Calculated properties

Task: estimate the transition-state theory on rev-vdW-DF2//r²SCAN+rVV10 result for the reaction [C4H9S]* + Ru(EtCp)(dmpd) → dmpd* + [C4H9S]Ru(EtCp) (Ru(EtCp)(dmpd) = (2,4-dimethylpentadienyl)(ethylcyclopentadienyl)ruthenium) at a full inhibitor layer of butanethiol (bound by BuSH → C4H9S* + ½ H2; 6.1 per nm²), less one molecule per cell, on pristine Cu(111) (supercell area 1.48 nm², p_gas = 10 Pa) (remark: not checked against measurements; an inhibitor lifts off the surface, over an unknown barrier; from a constrained structure, not a true saddle; its electronic state is in doubt; the final products' energy is unknown; with estimated vibrations).
Answer: log10 of the net rate per site in s⁻¹, ignoring competing reactions (150 °C) -55.0, log10 of the net rate per site in s⁻¹, ignoring competing reactions (250 °C) -44.7 and log10 of the net rate per site in s⁻¹, ignoring competing reactions (350 °C) -37.7